We ran HSE06 with r²SCAN's spin-orbit shift on a ZrS$_{2}$/W$_{0.75}$Mo$_{0.25}$S$_{2}$ van der Waals heterostructure and found that its calculated bandgap of W0.75Mo0.25S2 is 2.05 eV and its calculated bandgap of ZrS$_{2}$ is 1.98 eV. We ran r²SCAN+rVV10 on ScGe (010) on Ni (100) and found that its work of separation per unit area is 3.33 J/m2, its shortest nearest-neighbour distance across the interface is 2.37 Å and its contact potential is -2.08 eV. We ran r²SCAN+rVV10 with HSE06 band edges on an Au (100) contact to Ba$_{2}$PbO$_{4}$ (001) (remark: this method failed a lab check: a barrier's change between two metals on one substrate) and found that its Schottky barrier to the conduction band is 0.215 eV and its Schottky barrier to the valence band is 2.19 eV. When Ru (10$\bar{1}$1) on LaCuOSe (101) is calculated with r²SCAN+rVV10, the shortest nearest-neighbour distance across the interface is 2.07 Å and the potential step due to the interface dipole is 1.34 eV. When the TiO$_{2}$ (100) [P4$_{2}$/mnm]/Zn$_{2}$V$_{2}$O$_{7}$ (110) heterointerface, lattice match 2 is calculated with r²SCAN+rVV10 with HSE06 band edges, the VBO (TiO$_{2}$ relative to Zn$_{2}$V$_{2}$O$_{7}$) is 0.101 eV and the CBO (TiO$_{2}$ relative to Zn$_{2}$V$_{2}$O$_{7}$) is 0.0243 eV. When the YOF (0001)/CeO$_{2}$ (111) heterointerface is calculated with r²SCAN+rVV10 with HSE06 band edges, the VBO (YOF relative to CeO$_{2}$) is 0.211 eV and the CBO (YOF relative to CeO$_{2}$) is 3.39 eV. We ran r²SCAN with hybrid band edges on the a-Ba$_{2}$Ta$_{2}$O$_{7}$/4H-SiC heterojunction (remark: a learned potential made the glass; this method failed a lab check: barrier for electrons) and found that its conduction band discontinuity (Ba$_{2}$Ta$_{2}$O$_{7}$ relative to 4H-SiC) is 0.400 eV. When the interface of In$_{0.5625}$Al$_{0.0625}$Ga$_{0.375}$As with In$_{0.125}$Al$_{0.3125}$Ga$_{0.5625}$As$_{0.1875}$Sb$_{0.8125}$ on InP(001) is calculated with HSE06 + SOC, the CBO (In$_{0.125}$Al$_{0.3125}$Ga$_{0.5625}$As$_{0.1875}$Sb$_{0.8125}$ relative to In$_{0.5625}$Al$_{0.0625}$Ga$_{0.375}$As) is 0.908 eV, the VBO (In$_{0.5625}$Al$_{0.0625}$Ga$_{0.375}$As relative to In$_{0.125}$Al$_{0.3125}$Ga$_{0.5625}$As$_{0.1875}$Sb$_{0.8125}$) is -0.657 eV, the calculated bandgap of In$_{0.5625}$Al$_{0.0625}$Ga$_{0.375}$As is 0.691 eV and the calculated bandgap of In$_{0.125}$Al$_{0.3125}$Ga$_{0.5625}$As$_{0.1875}$Sb$_{0.8125}$ is 0.943 eV. We ran DFT (r2SCAN) on Zr$_{2}$N [P$\bar{3}$m1, No. 164] and found that its mass density is 6.65 g cm⁻³, its cohesive energy per atom is 6.73 eV atom⁻¹ and its DOS at the Fermi level is 0.634 per eV per atom. When the NaCl (100)/AlP (100) heterointerface is calculated with r²SCAN+rVV10 with HSE06 band edges, the VBO (NaCl relative to AlP) is -3.87 eV and the CBO (NaCl relative to AlP) is 0.547 eV. When P42/mnm ZnF2(101) on P2/c NiWO4(120), fit 2 is calculated with r²SCAN+rVV10, the work of separation per unit area is 0.869 J/m2, the shortest nearest-neighbour distance across the interface is 2.00 Å and the potential step due to the interface dipole is -0.854 eV. We ran r²SCAN+rVV10 with HSE06 band edges on an YGe$_{3}$ (021) contact to SiGe (110) (remark: this method failed a lab check: a barrier's change between two metals on one substrate) and found that its Schottky barrier to the conduction band is 0.485 eV and its Schottky barrier to the valence band is 0.523 eV.